## (112)-oriented tetragonal Cu₆NiGe surface (P4/mmm), no spin
r²SCAN results
E_surf: 1.4 J m⁻²

## (011̄)-oriented triclinic Zn₂₃N₁₆ surface (P1)
r²SCAN results
E_surf: 1.0 J m⁻²

## (211)-oriented tetragonal Mo₂TiB₂ surface (P4/mbm)
r²SCAN results
E_surf: 3.2 J m⁻²

## (102)-oriented tetragonal Al₂CuAgTe₄ surface (I4̄)
r²SCAN results
E_surf: 0.4 J m⁻²

## (100)-oriented tetragonal Nb₂N₃ surface (P4̄m2)
PBEsol results
E_surf: 1.9 J m⁻²

## (101)-oriented tetragonal InCl surface (I4̄2m)
r2SCAN+rVV10 results
E_surf: 0.2 J m⁻²

## (111̄)-oriented monoclinic Zn₃La₂Cl₁₂ surface (C2/c)
r2SCAN+rVV10 results
E_surf: 0.3 J m⁻²

## CsAlSi (P4/nmm), (001) surface
r²SCAN results
E_surf: 0.0 J m⁻²

## (100)-oriented monoclinic UCr₇Zn₂₄N₃₂ surface (Cm), no spin
r²SCAN results
E_surf: 1.3 J m⁻²

## (001)-oriented tetragonal Ir₂LaSi surface (I4₁/amd)
r²SCAN results
E_surf: 1.4 J m⁻²

## (101̄3)-oriented hexagonal GeTe₂ surface (P6₃mc)
r2SCAN+rVV10 results
remark: perhaps lowered by a distortion
E_surf: 0.2 J m⁻²

## (134̄1)-oriented rhombohedral La₃AsS₃ surface (R3c)
r²SCAN results
remark: may be polar
E_surf: 0.9 J m⁻²